Computed values

Compound	Space group	Functional	Remark	Bulk modulus [GPa]	measured
Rh	Fm-3m	DFT (PBEsol)	-	291	bulk modulus = 270.4 GPa (300 K)
hexagonal WSiC₂	P6₃mc	DFT (PBE)	-	223	-
cubic Pb₃SiGe₄	P4̄3m	DFT (LDA)	-	50	-
Sr3V2O8	R-3m	DFT (PBEsol)	-	90	-
cubic Cd₂C	Fm3̄m	PET-MAD-S 1.6 (machine-learned potential)	-	97	-
trigonal Al₂NP	P3m1	DFT (PBE)	-	111	-
tetragonal BaSbPO₂	P4/mmm	MACE-MPA-0 (machine-learned potential)	-	69	-
bcc Cr	-	DFT (PBEsol)	doubtful	289	bulk modulus = 160 GPa (298 K)
monoclinic Fe₃CoB₄	Pm	SevenNet-l3i5 (machine-learned potential)	-	247	-
tetragonal SnSrTa₂O₆	P4/mmm	MACE-MPA-0 (machine-learned potential)	doubtful: the cell is unstable against strain in DFT	190	-
TiSi	Cmmm	DFT (LDA)	-	151	-
TiNiSi	F-43m	PET-OMat-S (machine-learned potential)	-	139	-